Simulation summary

ordered ZrSb0.5P0.5 (No. 194), r²SCAN geometry
functional: r²SCAN
mean Fermi velocity vF: 4.88 ×10⁵ m/s